Simulation summary

Formula  Symmetry  Method  Result
Sr2Pd2Cu  C2/c, no. 15  r²SCAN  hyperbolic window width 0.00 eV; mean imaginary part of the interband dielectric function from 800 to 2500 nm 26
Ti5Mn4Pd  P4/mmm, no. 123  r²SCAN  C11 258 GPa; C12 53.7 GPa; C13 65.5 GPa; C33 240 GPa; C44 57.1 GPa; C66 64.1 GPa
Y2NiZn3  Pmm2, no. 25  r²SCAN  compression modulus 78 GPa
BaZnWF7  P21/c, no. 14  r2SCAN+U  average QTAIM atomic volume of Ba 23.9 Å3; average QTAIM atomic volume of Zn 8.5 Å3; average QTAIM atomic volume of W 13.6 Å3; average QTAIM atomic volume of F 13.4 Å3
Tl2CdTiO4  Pmn21  r2SCAN+rVV10  Ti 3d electron count per atom (filled states) 2.1; mean energy of the filled titanium 3d states measured from the valence band edge -3.23 eV; O 2p electron count per atom (filled states) 5.0; mean energy of the filled oxygen 2p states measured from the valence band edge -2.74 eV
Cs3Tl2I3Br2  I4/mmm, no. 139  r2SCAN+rVV10  volume per atom 54 Å³/atom
BaPdSi  P213  r²SCAN  C11 96.8 GPa; C12 53.2 GPa; C44 30.2 GPa
BiOsSe  P21/c  r2SCAN shifted to the HSE06 gap  refractive index for 589 nm light polarised parallel to the b-axis 4.62; index of refraction at 44° to the a-axis for a wavelength of 589 nm 4.70; 589 nm refractive index for polarization 20° off the c-axis 5.53